orthorhombic Zn7Ni5Sr in Imm2 / r2SCAN / optical absorption per unit volume of a small spherical particle in water between 400 and 700 nm: 17 μm²/μm³ / optical absorption per unit volume of a small spherical particle in water between 700 and 1350 nm: 4.6 μm²/μm³
orthorhombic SnGa5Sr2 in Cmcm / r2SCAN / optical absorption per unit volume of a small spherical particle in water between 400 and 700 nm: 12 μm²/μm³ / optical absorption per unit volume of a small spherical particle in water between 700 and 1350 nm: 4.4 μm²/μm³
orthorhombic Zn3Pt4Ti in Pmma / r2SCAN / optical absorption per unit volume of a small spherical particle in water between 400 and 700 nm: 12 μm²/μm³ / optical absorption per unit volume of a small spherical particle in water between 700 and 1350 nm: 4.0 μm²/μm³
tetragonal Zn2Pt3Ta in P4/mmm / r2SCAN / optical absorption per unit volume of a small spherical particle in water between 400 and 700 nm: 16 μm²/μm³ / optical absorption per unit volume of a small spherical particle in water between 700 and 1350 nm: 4.6 μm²/μm³
orthorhombic CoFeB2 in Pmn21 / r2SCAN / optical absorption per unit volume of a small spherical particle in water between 400 and 700 nm: 16 μm²/μm³ / optical absorption per unit volume of a small spherical particle in water between 700 and 1350 nm: 3.9 μm²/μm³
Sr3Ir2Ge4 in C2/m / r2SCAN / optical absorption per unit volume of a small spherical particle in water between 400 and 700 nm: 17 μm²/μm³ / optical absorption per unit volume of a small spherical particle in water between 700 and 1350 nm: 6.7 μm²/μm³
monoclinic SnZn2Mg8 in C2/m / r2SCAN / optical absorption per unit volume of a small spherical particle in water between 400 and 700 nm: 7.4 μm²/μm³ / optical absorption per unit volume of a small spherical particle in water between 700 and 1350 nm: 2.5 μm²/μm³
tetragonal Ag3RuSc2 in P4/mmm / r2SCAN / optical absorption per unit volume of a small spherical particle in water between 400 and 700 nm: 21 μm²/μm³ / optical absorption per unit volume of a small spherical particle in water between 700 and 1350 nm: 5.0 μm²/μm³
tetragonal Zn5Pd4Ni in P4/mmm / r2SCAN / optical absorption per unit volume of a small spherical particle in water between 400 and 700 nm: 26 μm²/μm³ / optical absorption per unit volume of a small spherical particle in water between 700 and 1350 nm: 5.0 μm²/μm³
tetragonal Zn2Rh in I41/amd / r2SCAN / optical absorption per unit volume of a small spherical particle in water between 400 and 700 nm: 20 μm²/μm³ / optical absorption per unit volume of a small spherical particle in water between 700 and 1350 nm: 6.3 μm²/μm³
tetragonal ZnLaSi in I-4m2 / r2SCAN / optical absorption per unit volume of a small spherical particle in water between 400 and 700 nm: 14 μm²/μm³ / optical absorption per unit volume of a small spherical particle in water between 700 and 1350 nm: 5.6 μm²/μm³
cubic InPtRuSc in F-43m / r2SCAN / optical absorption per unit volume of a small spherical particle in water between 400 and 700 nm: 13 μm²/μm³ / optical absorption per unit volume of a small spherical particle in water between 700 and 1350 nm: 5.3 μm²/μm³
monoclinic Ga3Au2La2 in C2/m / r2SCAN / optical absorption per unit volume of a small spherical particle in water between 400 and 700 nm: 17 μm²/μm³ / optical absorption per unit volume of a small spherical particle in water between 700 and 1350 nm: 5.0 μm²/μm³
orthorhombic SnIn3Ca in Cmcm / r2SCAN / optical absorption per unit volume of a small spherical particle in water between 400 and 700 nm: 9.0 μm²/μm³ / optical absorption per unit volume of a small spherical particle in water between 700 and 1350 nm: 2.8 μm²/μm³
trigonal In7ZnMg4 in P-3m1 / r2SCAN / optical absorption per unit volume of a small spherical particle in water between 400 and 700 nm: 4.9 μm²/μm³ / optical absorption per unit volume of a small spherical particle in water between 700 and 1350 nm: 1.5 μm²/μm³
hexagonal GaHf5Sb3 in P63/mcm / r2SCAN / optical absorption per unit volume of a small spherical particle in water between 400 and 700 nm: 15 μm²/μm³ / optical absorption per unit volume of a small spherical particle in water between 700 and 1350 nm: 4.1 μm²/μm³
cubic BiPt7 in Fm-3m / r2SCAN / optical absorption per unit volume of a small spherical particle in water between 400 and 700 nm: 13 μm²/μm³ / optical absorption per unit volume of a small spherical particle in water between 700 and 1350 nm: 3.6 μm²/μm³
MgPd8Cu2 in C2/m / r2SCAN / optical absorption per unit volume of a small spherical particle in water between 400 and 700 nm: 18 μm²/μm³ / optical absorption per unit volume of a small spherical particle in water between 700 and 1350 nm: 3.7 μm²/μm³
Pd3GaBi2 in Cmc21 / r2SCAN / optical absorption per unit volume of a small spherical particle in water between 400 and 700 nm: 16 μm²/μm³ / optical absorption per unit volume of a small spherical particle in water between 700 and 1350 nm: 3.4 μm²/μm³
hexagonal Hf6SiBi2 in P-62m / r2SCAN / optical absorption per unit volume of a small spherical particle in water between 400 and 700 nm: 16 μm²/μm³ / optical absorption per unit volume of a small spherical particle in water between 700 and 1350 nm: 3.7 μm²/μm³
Zr3ON in R-3 / r2SCAN / optical absorption per unit volume of a small spherical particle in water between 400 and 700 nm: 16 μm²/μm³ / optical absorption per unit volume of a small spherical particle in water between 700 and 1350 nm: 5.1 μm²/μm³
La2Pd3PtAl2 in P3m1 / r2SCAN / optical absorption per unit volume of a small spherical particle in water between 400 and 700 nm: 22 μm²/μm³ / optical absorption per unit volume of a small spherical particle in water between 700 and 1350 nm: 6.3 μm²/μm³
Sc3Pd12Bi in P4/mmm / r2SCAN / optical absorption per unit volume of a small spherical particle in water between 400 and 700 nm: 9.9 μm²/μm³ / optical absorption per unit volume of a small spherical particle in water between 700 and 1350 nm: 4.5 μm²/μm³
Sr2RhIrZn6 in R-3m / r2SCAN / optical absorption per unit volume of a small spherical particle in water between 400 and 700 nm: 19 μm²/μm³ / optical absorption per unit volume of a small spherical particle in water between 700 and 1350 nm: 9.9 μm²/μm³